Calculated properties

Compound & Space group & System & Method & Remark & Result \\
\hline
Mg2TiO4 & P-3m1 & in the Mg2SiO4 lattice & DFT-PBEsol & - & hole mass (harmonic mean over directions) 2.034 m_e \\
Ag2CdSiS2Se2 & C2 & uniaxial strain ε = +1.6% along [010] & DFT-PBEsol & - & hole mass (harmonic mean over directions) 1.025 m_e; energy relative to the unstrained cell 0.523 meV/atom; uniaxial stress, positive in tension 0.481 GPa \\
C16H16N2Se4 & P-1 & on the lattice of C16H16N2S4 & rVV10 & doubtful & hole mass (harmonic mean over directions) 4.665 m_e \\
Ge2Si5 & R3m & - & DFT-PBEsol & - & hole mass (harmonic mean over directions) 0.185 m_e \\
LiNbO2 & P63/mmc & -1.5% uniaxial strain along [1-100] & DFT-PBEsol & - & hole mass (harmonic mean over directions) 0.659 m_e; energy relative to the unstrained cell 2.963 meV/atom; uniaxial stress, positive in tension -6.394 GPa \\
BaPbSn2O6 & Amm2 & - & DFT-PBEsol & - & hole mass (harmonic mean over directions) 1.332 m_e \\
Sc2S2Te & Immm & - & GLLB-SC & - & hole mass (harmonic mean over directions) 0.330 m_e \\
BaSr2O3 & C2/c & - & r²SCAN+D4 & - & hole mass (harmonic mean over directions) 1.709 m_e; energy relative to the Immm order -0.576 meV/atom \\